Calculated properties

Q: What does DFT-PBEsol give for Cu$_{3}$Ir in I4/mmm?
A: The elastic modulus C$_{13}$ is 194.8 GPa, the elastic modulus C$_{33}$ is 256.9 GPa, the elastic modulus C$_{44}$ is 103.7 GPa, the ħω_p (directional average) is 3.474 eV, the basal-plane Drude plasma energy ħω_p is 3.840 eV and the bare c-axis plasma frequency ω$_{p}$,c is 2.592 eV.

Q: What does DFT (r2SCAN) give for C15 ZrCo2 in Fd-3m?
A: The λ is 0.559 and the electron mean free path (EMFP) at 300 K is 2.068 nm.

Task: estimate the HSE12s result for Ba$_{3}$Mg$_{3}$Pd$_{3}$Zn$_{2}$Cd in Cm.
Answer: volume per atom 27.8 Å³ per atom

Q: What does hybrid DFT (HSE06) give for AuGaSe2 in P42/m (+2% biaxial strain in the (110) plane, other dimensions held)?
A: The lowest Γ-point phonon frequency excluding acoustic modes (imaginary reported as negative) is 43.64 cm⁻¹.